First-principles data

r²SCAN run on Ag2AuF [R3m] finished: minimum Ag–F interatomic distance = 2.45 Å, minimum Ag–Au interatomic distance = 2.86 Å
r²SCAN run on Rh5TaSc4 [P4/mmm] finished: volume = 16.5 Å³/atom
r²SCAN run on Sr6Rh5O15 [R32] finished: net magnetization = 0.00 μB/atom
HSE run on potassium hydrogen phosphoramidate (KPO3NH3) [P21/c] finished: calculated VBM–CBM gap = 6.52 eV
r²SCAN run on Zn2Pt4Ni3 [C2/m] finished: average QTAIM atomic volume of Ni = 10.6 Å3, average QTAIM atomic volume of Pt = 17.1 Å3, average QTAIM atomic volume of Zn = 10.0 Å3
r²SCAN run on Ag4Sc3Ge2 [P-62m] finished: optical reflectivity R at 450 nm = 51 %, optical reflectivity R at 550 nm = 54 %, optical reflectivity R at 633 nm = 49 %, optical reflectivity R at 650 nm = 49 %
r²SCAN run on HfCoAl4 [Pmma] finished: average QTAIM atomic volume of Hf = 16.8 Å3, average QTAIM atomic volume of Co = 29.5 Å3, average QTAIM atomic volume of Al = 11.7 Å3
r2SCAN+rVV10 run on Ba2MnZrTe5 [Cmc21] finished: band gap pressure coefficient = -61.0 meV/GPa, calculated band gap volume deformation potential = 1.97 eV, calculated hydrostatic deformation potential of the lowest direct gap (dE/d ln V) = 1.52 eV, logarithmic volume derivative of the magnetic moment = 0.10, incompressibility K = 32.3 GPa